Calculated properties

GGA-PBEsol gives polar Pca2₁ HfO2 containing Mg on 6.25% of cation sites together with compensating O-site vacancies on 3.12% of O sites ((111) film at 0% biaxial strain, one quasi-random Hf30Mg2O62 cell, uniform polarization reversal with the polar and spacer layers swapping roles) (remark: not checked against measurements; another path to the same state is lower) a switching barrier of 88.7 meV per formula unit.
HSE06 on r²SCAN+rVV10 geometries gives wurtzite Zn0.67Mg0.33O:Si with 2.08% cation-site substitution and 2.08% of cation sites vacant for charge compensation (stress-free, one quasi-random Zn30Mg16SiO48 cell, lowest unconstrained path found for polarization reversal in 48 formula units) (remark: not checked against measurements) a switching barrier of 53.9 meV per formula unit.
r²SCAN gives wurtzite ZnO with Cd on 8.33% of the cation sites ((0001) film at 0% biaxial strain, one quasi-random Zn44Cd4O48 cell, uniform polarization reversal through the layered hexagonal structure) (remark: not checked against measurements) a switching barrier of 243.0 meV per formula unit, an energy of the reversed state relative to the start, with the dopants left in place of 0.0 meV per formula unit and a spontaneous polarization (half the charge switched along c) of 82.8 μC/cm².
r²SCAN+rVV10 gives O-deficient orthorhombic Pca2_1 Hf0.5Zr0.5O2 with uncompensated vacancies on 3.12% of the O sites ((111) film at +2% biaxial strain, one quasi-random Hf16Zr16O62 cell, uniform polarization reversal with oxygen crossing the cation planes, through Pbcm) (remark: not checked against measurements) a switching barrier of 150.6 meV per formula unit, an energy of the reversed state relative to the start, with the dopants left in place of -3.1 meV per formula unit, a spontaneous polarization (half the charge switched along c) of 69.0 μC/cm² and a spontaneous polarization (normal to the film) of 39.5 μC/cm².
GGA-PBEsol gives polar orthorhombic ZrO2 (space group Pca2_1) with 6.25% of the cations replaced by V and 3.12% of the anions replaced by N (stress-free, one quasi-random Zr30V2O62N2 cell, uniform polarization reversal with oxygen crossing the cation planes, through Pbcm) (remark: not checked against measurements) a switching barrier of 122.4 meV per formula unit, an energy of the reversed state relative to the start, with the dopants left in place of 0.3 meV per formula unit and a spontaneous polarization (half the charge switched along c) of 71.3 μC/cm².
r²SCAN+rVV10 predicts that polar Pca2₁ ZrO2 containing Lu on 6.25% of cation sites together with compensating O-site vacancies on 1.56% of O sites ((001) film at -2% biaxial strain, one quasi-random Zr30Lu2O63 cell, uniform polarization reversal with the polar and spacer layers swapping roles) (remark: not checked against measurements) has a switching barrier of 37.9 meV per formula unit, an energy of the reversed state relative to the start, with the dopants left in place of 19.1 meV per formula unit and a spontaneous polarization (half the charge switched along c) of 54.2 μC/cm².
DFT-LDA gives Ge-substituted Pca2₁ Hf0.75Zr0.25O2, 3.12% of cation sites (stress-free, one quasi-random Hf23Zr8GeO64 cell, uniform polarization reversal with the polar and spacer layers swapping roles) (remark: not checked against measurements; another path to the same state is lower) a switching barrier of 114.1 meV per formula unit.
r²SCAN gives Ti-substituted Pca2₁ ZrO2, 12.5% of cation sites ((111) film at +2% biaxial strain, one quasi-random Zr28Ti4O64 cell, lowest unconstrained path found for polarization reversal in 32 formula units) (remark: not checked against measurements; the polar phase is strongly distorted) a switching barrier of 2.8 meV per formula unit.
DFT-LDA predicts that wz-Zn0.67Mg0.33O alloyed with Se at an anion fraction of 2.08% (stress-free, one quasi-random Zn32Mg16O47Se cell, uniform polarization reversal through the layered hexagonal structure) (remark: not checked against measurements) has a switching barrier of 71.8 meV per formula unit, an energy of the reversed state relative to the start, with the dopants left in place of 8.2 meV per formula unit and a spontaneous polarization (half the charge switched along c) of 82.8 μC/cm².
r²SCAN+rVV10 gives wurtzite AlN with 8.33% Be and 8.33% Sn on the cation sublattice (stress-free, one quasi-random Al40Be4Sn4N48 cell, uniform polarization reversal through the layered hexagonal structure) (remark: not checked against measurements) a switching barrier of 254.1 meV per formula unit, an energy of the reversed state relative to the start, with the dopants left in place of 1.1 meV per formula unit and a spontaneous polarization (half the charge switched along c) of 133.4 μC/cm².
r²SCAN gives Pca2₁ Hf0.5Zr0.5O2 with Y on 6.25% and W on 3.12% of the cation sites (stress-free, one quasi-random Zr15Hf14Y2WO64 cell, uniform polarization reversal through the tetragonal structure) (remark: not checked against measurements) a switching barrier of 43.9 meV per formula unit, an energy of the reversed state relative to the start, with the dopants left in place of -5.7 meV per formula unit and a spontaneous polarization (half the charge switched along c) of 50.4 μC/cm².
r²SCAN+rVV10 predicts that wurtzite GaN with 8.33% Zn and 8.33% Hf on the cation sublattice ((0001) film at +2% biaxial strain, one quasi-random Ga40Zn4Hf4N48 cell, lowest unconstrained path found for polarization reversal in 48 formula units) (remark: not checked against measurements; a harder search found a lower structure) has a switching barrier of 99.6 meV per formula unit.